Compound & System & Method & Remark & Vertical level above valence band of Ge (charge -2 to -1) [eV] & Relaxation energy after the vertical transition (charge -2 to -1) [eV] & Mass-weighted displacement ΔQ between the charge states (-1/-2) [amu^½ Å] \\
\hline
an O vacancy near the interface of HfO2 on Ge(001) & 0.4 Å into the amorphous HfO2 from interface 1, the upper (001) face of Ge against HfO2, at a site bonded to 2 Ge + 1 Hf & HSE06 & one site in one model; a metastable level; includes a wider rearrangement of the stack; this method missed its lab check; includes rebonding & 0.24 & 0.33 & 10.6 \\